Calculated properties

RPBE//r2SCAN+rVV10 predicts that the ligand transfer F* + Al(CH3)3 → CH3* + AlF(CH3)2, which hands CH3 to a top Ga atom (originally bonded to 3 F and 2 O; already with 2 CH3 in place of as many F; already 2.8 Å from its original site) on (010) surface of fluorinated β-Ga2O3, 11.6 F atoms/nm² (cell area 1.37 nm²) (remark: not checked against measurements; the surface is metastable, as it has a lower form) has an adsorption energy before reaction (negative if bound) of -0.08 eV.
HSE06 on r2SCAN geometries predicts that an O atom (neighbours Zn at 1.92 Å (which has 4 O), Zn at 2.05 Å (5 O), In at 2.10 Å (4 O), In at 2.36 Å (6 O); 2.94 Å from the defect) at an O vacancy (charge +1; the missing O was bonded to 2 In, 1 Ga and 1 Zn; nearest metals Zn at 2.2 Å, In at 2.2 Å, In at 2.4 Å, Ga at 2.8 Å and Zn at 3.2 Å) in amorphous InGaZnO4 (remark: a learned potential made the glass; it may ionize in a larger cell; this form is never the stable one in HSE06) has a net s spin on the atom (in its PAW sphere) of 0.008 electrons and a net p spin on the atom (in its PAW sphere) of 0.060 electrons.
a collision-limit estimate on PBE0-D3(BJ) gives the gas-phase reaction TeHMe → TeH + Me (remark: not checked against measurements; spin-orbit coupling is treated only roughly) a log10 of an upper bound on the high-pressure rate constant in s⁻¹ (200 °C) of -7.4, a log10 of an upper bound on the high-pressure rate constant in s⁻¹ (300 °C) of -3.2 and a log10 of an upper bound on the high-pressure rate constant in s⁻¹ (400 °C) of -0.2.
PBEsol ΔSCF on r2SCAN+rVV10 geometries gives an N atom (in C4H13MoN2; bonded to 2 C and Mo; N-C 1.46 Å, N-Mo 1.90 Å) of the adsorbed product of the step O-Mo(NMe2)3* → O-MoH(NMe2)2* + MeN=CH2 (earlier: Mo(NMe2)4 binds at O-H and loses NMe2 as HNMe2) on α-cristobalite SiO2(101) surface with 4.9 single silanol groups per nm² (coverage = 0.61/nm2) (remark: not checked against measurements; not fully relaxed in its magnetic state; the product may have lower forms) a core-level N 1s binding-energy shift (relative to N bonded to 2 C and Mo in gaseous Mo(NMe2)4) of 1.07 eV.
scalar-relativistic MP2 gives an isolated pair of neutral Fe and Sn atoms (lowest electronic state found, classical scattering by the repulsive part of the potential, by centre-of-mass energy) (remark: not checked against measurements; less sure, as one determinant describes the pair poorly; far from CCSD(T), as second order isn't enough) a momentum-transfer cross section (at 100 eV) of 4.39 Å² and a momentum-transfer cross section (at 300 eV) of 2.76 Å².
DFT (r2SCAN) gives a pair made of an interstitial hydrogen atom and substitutional silicon (H_i–Si_Ge) in Ge (at the measured lattice, charge +1, C3v symmetry, local vibrational mode: the 4th highest of 4) a harmonic wavenumber of 334 cm-1, a harmonic wavenumber (D in place of the defect's H) of 334 cm-1 and a harmonic wavenumber (³⁰Si in place of ²⁸Si at the defect's Si) of 325 cm-1.
DFT (r2SCAN) gives a pair made of a gold vacancy and substitutional platinum (V_Au–Pt_Au) in Au (at the energy minimum of the migration path) (remark: a rival form or path lies close; the same calculation in PBEsol missed its lab check) a lowest principal value of the elastic dipole (positive if it expands the crystal) of -10.5 eV, a middle principal value of the elastic dipole (positive if it expands the crystal) of -10.1 eV and a highest principal value of the elastic dipole (positive if it expands the crystal) of -10.1 eV.
r2SCAN+rVV10 gives one N2 molecule in SiBCN (amorphous, 8 at% H, model formula Si28B24N54C8H10) (at one cell's bottleneck, in a ring of 3 Si, 4 B, 1 C and 6 N atoms, centred 1.4 Å from the nearest atom of the undisturbed glass, closest contact N to H 1.91 Å) (remark: the glass is a bond-switching model; for the intact gas, which may also react with the glass) a length of the hop over the barrier of 11 Å, a largest net move of an atom of the glass in the hop over the barrier of 0.1 Å, a barrier of that single hop from its shallower side (at coarser settings) of 2.36 eV and a barrier of that single hop from its deeper side (at coarser settings) of 2.37 eV.